Simulation summary

rutile TiO2 with 1 Ti replaced by Mg and 2 by Sb in a supercell of 16 formula units, lowest arrangement found, stress-free, space group Cm by r²SCAN+rVV10 (remark: not checked against measurements; the rutile cell can't hold a distortion that may lower it; its symmetry isn't settled) -> effective coordination number of Sb 6, largest displacement of Sb from its ideal site 0.05 Å, mean bond length of Mg 2.030 Å, shortest bond of Mg 2.020 Å, effective coordination number of Mg 6, largest displacement of Mg from its ideal site 0.02 Å